At the r2SCAN meta-GGA level, tetragonal Mg2RhAg (P4/mmm, #123) shows a mean Bader basin volume (Mg) of 5.6 Å³, a mean Bader basin volume (Rh) of 28.1 Å³ and a mean Bader basin volume (Ag) of 25.1 Å³. According to r2SCAN meta-GGA, tetragonal NbV2Ru3 (P4/mmm, #123) has a quadrupole coupling size (V) of 1.92 MHz and a highest NQR line (V) of 0.411 MHz. According to r2SCAN meta-GGA, tetragonal CaZn2GaSi (I-4m2, #119) has a bulk modulus of 69 GPa. According to r2SCAN+U, monoclinic Mn2P4O13 (P21/c, #14) has a net magnetic moment of 0.00 μB/atom. At the r2SCAN meta-GGA level, orthorhombic Ca3ZnIn (Cmcm, #63) shows an elastic constant (C44) of 27.0 GPa, an elastic constant (C55) of 11.4 GPa and an elastic constant (C66) of 25.9 GPa. According to r2SCAN meta-GGA, orthorhombic Ba4GaSb (Pnma, #62) has a mean Bader charge (Ba) of 1.04 e, a mean Bader charge (Ga) of -2.22 e and a mean Bader charge (Sb) of -1.95 e. According to r2SCAN meta-GGA, hexagonal NbVCAs (P63mc, #186) has a field gradient Vzz (Nb) of 2.42 ×10²¹ V/m², a field gradient's asymmetry (Nb) of 0.00, a quadrupole coupling size (Nb) of 18.7 MHz, a highest NQR line (Nb) of 3.12 MHz, a field gradient Vzz (V) of 0.77 ×10²¹ V/m² and a field gradient's asymmetry (V) of 0.00. At the r2SCAN meta-GGA level, orthorhombic BaCu2Al3 (Cmcm, #63) shows a reflectance (450 nm) of 58 %, a reflectance (550 nm) of 57 %, a reflectance (633 nm) of 57 % and a reflectance (650 nm) of 57 %. At the r2SCAN meta-GGA level, tetragonal Ir4Zn (I4/m, #87) shows a colour CIELAB (L*) of 87, a colour CIELAB (a*) of 0.00, a colour CIELAB (b*) of -1 and a colour CIELAB (C*) of 2. At the r2SCAN meta-GGA level, ScMnC (C2/m) shows a field gradient Vzz (Sc) of 1.95 ×10²¹ V/m², a field gradient's asymmetry (Sc) of 0.55, a quadrupole coupling size (Sc) of 10.4 MHz, a highest NQR line (Sc) of 2.16 MHz, a field gradient Vzz (Mn) of -2.61 ×10²¹ V/m² and a field gradient's asymmetry (Mn) of 0.94. At the r2SCAN meta-GGA level, the 99Ru Mössbauer effect in hexagonal Y3RuAl3Sn2 (P-62m, #189) shows an isomer shift against Ru metal (Ru) of -0.22 mm/s, a quadrupole coupling (Ru) of 0.01 mm/s, a field gradient Vzz (Ru) of 0.084 ×10²¹ V/m² and a field gradient's asymmetry (Ru) of 0.00. According to r2SCAN meta-GGA, BaMg2PtAg (I4mm) has a bulk modulus of 50 GPa. At the r2SCAN+rVV10 level, orthorhombic Na3BaYb2BiSb2 (Amm2, #38) shows a mean Bader charge (Na) of 0.77 e, a mean Bader charge (Ba) of 1.19 e, a mean Bader charge (Yb) of 1.31 e, a mean Bader charge (Bi) of -2.06 e and a mean Bader charge (Sb) of -2.03 e. At the HSE06 hybrid DFT level, triclinic C12H20Cl2CuN4O12 (P-1, #2) shows a theoretical band gap of 3.60 eV. According to r2SCAN+rVV10, tetragonal LaYAu2Bi4 (P4mm, #99) has an electrons per atom (filled shells, La 5d) of 2.3, a band centre from the Fermi level (filled shells, La 5d) of -2.53 eV, an electrons per atom (filled shells, La 4f) of 0.2, a band centre from the Fermi level (filled shells, La 4f) of -1.49 eV, an electrons per atom (filled shells, Y 4d) of 2.1 and a band centre from the Fermi level (filled shells, Y 4d) of -2.67 eV. According to r2SCAN meta-GGA, Mg2NiZn2 (Ibam) has an interband ε2 (0.5 eV) of 113, an interband ε2 (0.75 eV) of 103, an interband ε2 (1 eV) of 65, an interband ε2 (1.25 eV) of 40, an interband ε2 (1.5 eV) of 32 and an interband ε2 (2 eV) of 20. At the r2SCAN shifted to the HSE06 gap level, monoclinic KZnBP2O8 (C2/c, #15) shows a refractive index at long wavelengths of 1.55, an electronic permittivity of 2.41, a refractive index at 589 nm of 1.56, a birefringence at long wavelengths of 0.007, a birefringence at 589 nm of 0.007 and a Abbe number of 85. At the r2SCAN+rVV10 level, triclinic C12H12Br2CdN2O2 (P-1, #2) shows a mean Bader basin volume (N) of 14.4 Å³, a mean Bader basin volume (H) of 5.8 Å³, a mean Bader basin volume (Cd) of 16.4 Å³, a mean Bader basin volume (C) of 8.6 Å³, a mean Bader basin volume (O) of 14.1 Å³ and a mean Bader basin volume (Br) of 33.7 Å³. According to r2SCAN+U+rVV10, monoclinic CoMn2O6 (C2/m, #12) has a bulk modulus of 76 GPa. According to r2SCAN+rVV10, CaBi2O(BO3)2 (Pnma) has a gap slope with pressure of -15.2 meV/GPa, a theoretical gap slope with log volume of 0.92 eV, a theoretical least direct gap slope with log volume of 0.92 eV and a hydrostatic bulk modulus of 60.0 GPa. At the r2SCAN meta-GGA level, tetragonal La2YPd4Ge3 (P-4m2, #115) shows a unscreened plasma energy of free electrons of 3.50 eV, a least unscreened plasma energy over polarisations of 2.90 eV, a lowest plasmon of 12.88 eV, a plasmonic quality −ε1/ε2 at 633 nm of 0.01, a sunlight absorbed by an opaque piece of 47 % and a daylight through a 10 nm film of 31 %. At the r2SCAN meta-GGA level, orthorhombic Li7Ba2CuN4 (Imm2, #44) shows a mean Bader charge (Li) of 0.85 e, a mean Bader charge (Ba) of 1.25 e, a mean Bader charge (Cu) of 0.15 e and a mean Bader charge (N) of -2.14 e. At the r2SCAN+rVV10 level, monoclinic C4HClN2S2 (P21/c, #14) shows an electron mass (along b) of 1.5 m_e, an electron mass (along c) of 2.1 m_e and an electron mass (normal to the bc plane) of 3.4 m_e. At the r2SCAN+rVV10 level, monoclinic Ba3Pd2As4 (C2/m, #12) shows an electrons per atom (filled shells, As 4p) of 4.0 and a band centre from the Fermi level (filled shells, As 4p) of -2.78 eV.